DFT results

Within WC, monoclinic PbMg3Zn2Se6 in Cm is found to have a V/N of 25.1 Å3/atom.
Within r2SCAN meta-GGA, CsCl-type CoAl is found to have a cell length a of 2.823 angstrom, a D_calc of 6.340 g/cm^3, a mean NN distance of 2.445 angstrom, a min. Al–1NN distance of 2.445 angstrom and a d_max from Al to its first coordination shell of 2.445 angstrom. Experimentally, CoAl (Pm-3m) has a = 2.857 Å (CsCl type) and a density of 6.07 g/cm³ (pycnometric).
Within r2SCAN meta-GGA, cubic LaO in I-43m is found to have a formation energy from the elements of -3.00 eV per atom.
orthorhombic MgS2 in Pnnm was studied in PET-OMAD-S (machine-learned potential) (remark: without LO-TO splitting), where its maximum zone-center phonon frequency (no LO-TO splitting) equals 493 cm^-1.
cubic RbNa2As in Fm-3m was studied in DFT-LDA, where its hole conductivity effective mass (directional harmonic mean) equals 0.119 mₑ.
Within PET-OMAD-S (machine-learned potential), tetragonal AlBP2 in P-4m2 (ε_biax = +1% in the (001) plane) is found to have a mean phonon thermal conductivity κph at a temperature of 300 K of 91.11 W/m·K, a 300 K lattice thermal conductivity (LTC) transverse to the c axis of 98.66 W/m·K, a c-axis κ_lat at 300 K of 76.01 W/m·K and a mean κ_lat of the monoisotopic crystal at T = 300 K of 92.45 W/m·K.
tetragonal FeIr2Rh in I-4m2 (under 4 GPa pressure) was studied in rev-vdW-DF2, where its N(E) within ~0.2 eV of EF equals 1.112 states/eV per atom, its avg. Fermi velocity vF equals 3.536 10⁵ m/s, its spin polarization ratio near the Fermi energy equals 2.34 % and its maximum spin magnetic moment on a single atom equals 2.439 μB.
Within HSE06 hybrid DFT, trigonal Co5IrNi3 in P31m (remark: doubtful: the cell isn't fully relaxed) is found to have a formation energy from the elements of -0.11 eV per atom.